First-principles data

Calculations on an As_Te center in orthorhombic AgGaSeTe in I2_12_12_1 (1 in 8) with HSE06 (remark: doubtful: it includes the strain energy of another functional's geometry) yield a substitution energy of 1.44 eV.
Calculations on Zr2TiS4Se2 in Cm with r²SCAN-L yield a calculated smallest direct gap of 0.639 eV.
With HSE06+D3(BJ), we obtain for In substituting for Pt in SnPtS3Se in Cm (1 in 6) a calculated widest gap near the Fermi level of 1.251 eV and a calculated gap between filled and empty levels of 0.000 eV.
With r²SCAN+SOC, we obtain for tetragonal Ca4AgAu3Pb8 in I-42m (remark: doubtful: it includes the strain energy of another functional's geometry) an energy of formation of -0.43 eV per atom.
Calculations on a neutral Va_Ag center in tetragonal Mg6RhAg in I4/mmm (72-atom cell) with r²SCAN yield a mean outward shift of the defect site's first shell of neighbours of -0.128 Å and a largest shift of a host atom of 0.128 Å.
With r²SCAN, we obtain for orthorhombic ordered Hf1.5Ti4.5Ga2N in Fmmm a density of 7.494 g/cm³, a mean distance to the nearest neighbour of 2.407 Å, a lattice constant a of 8.162 Å, a lattice constant b of 8.705 Å, a lattice constant c of 15.88 Å and a mean distance from Ti to its nearest neighbour of 2.317 Å.
With r²SCAN+D3(BJ), we obtain for monoclinic SbSeO in C2 a calculated smallest direct gap of 1.573 eV.
With PBEsol, we obtain for monoclinic Pd3Ag2Sn in C2/m a density of states within about 0.4 eV of the Fermi level of 0.291 states/eV per atom.
Calculations on Sb substituting for Te in K2HgTe2 in Ibam (1 in 12) with r²SCAN yield a substitution energy of 1.65 eV.
Calculations on tetragonal Ti2TaGe2 in P4/mbm with PET-OMAD-S (machine-learned potential) yield a lowest optical phonon at the zone centre (negative if imaginary) of 89.80 cm⁻¹.
With r²SCAN, we obtain for cubic PdPt3In4 in Im-3m a density of 13.56 g/cm³, a mean distance to the nearest neighbour of 2.839 Å, a lattice constant a of 6.557 Å, a mean distance from Pd to its 8 nearest neighbours of 2.839 Å and a mean distance from Pt to its 8 nearest neighbours of 2.839 Å.
With r²SCAN, we obtain for the (010) surface plane of monoclinic NiCu5Al4 in Cm (6.1 Å film) a surface energy of 1.55 J/m².